First-principles data

## tetradymite (Bi2Te2S) (R-3m)
rev-vdW-DF2 results
magnetic moment: 0.00 μB/atom

## V2TeO7 (No. 198)
r2SCAN meta-GGA results
magnetic moment: 0.00 μB/atom

## W3Ge (P4/mmm)
r2SCAN meta-GGA results
magnetic moment: 0.00 μB/atom

## ScCuBe3Zn (No. 187)
r2SCAN meta-GGA results
magnetic moment: 0.00 μB/atom

## CsBeSi3P5 (No. 15)
r2SCAN+rVV10 results
magnetic moment: 0.00 μB/atom

## NiPt3Si4 (No. 6)
r2SCAN meta-GGA results
magnetic moment: 0.00 μB/atom

## EuThSe2 (No. 166)
r2SCAN meta-GGA results
magnetic moment: 1.73 μB/atom

## U3ScSb5 (No. 193)
r2SCAN+rVV10 results
remark: the magnetic order is undecided
magnetic moment: 0.85 μB/atom

## HgCd2 (No. 164)
r2SCAN+rVV10 results
magnetic moment: 0.00 μB/atom

## BiPd2Te2 (No. 194)
r2SCAN meta-GGA results
magnetic moment: 0.00 μB/atom

## La2CoO4 (No. 139)
r2SCAN meta-GGA results
magnetic moment: 0.00 μB/atom

## Ag2MgGeO4 (No. 82)
r2SCAN meta-GGA results
magnetic moment: 0.00 μB/atom